Calculations on TiMo2Al [F-43m] with PET-OMat-S (machine-learned potential) yield a lowest zone-center optical phonon frequency (negative if imaginary) of 166.4 cm-1.
With PET-MAD-S 1.6 (machine-learned potential), we obtain for MoNb$_{3}$CN$_{2}$ [Immm] a lowest zone-center optical phonon frequency (negative if imaginary) of -56.66 cm-1.
With PET-OMat-S (machine-learned potential), we obtain for Hf4NiSi [P4/mcc] a lowest zone-center optical phonon frequency (negative if imaginary) of 81.82 cm-1.
With r²SCAN, we obtain for Cu$_{3}$Ti$_{2}$Si [P6$_{3}$/mmc] a lowest zone-center optical phonon frequency (negative if imaginary) of 119.3 cm-1.
With PBEsol, we obtain for Mg2MnNi3 [P63/mmc] a lowest zone-center optical phonon frequency (negative if imaginary) of 108.0 cm-1.
With PBEsol, we obtain for MgLaNi2P2 [P-3m1] a lowest zone-center optical phonon frequency (negative if imaginary) of 117.5 cm-1.
With PBEsol, we obtain for InRbP [C2/m] a lowest zone-center optical phonon frequency (negative if imaginary) of 60.34 cm-1.
Calculations on AlGa$_{2}$AsTe$_{3}$ [Cm] with PBEsol yield a lowest zone-center optical phonon frequency (negative if imaginary) of 29.25 cm-1.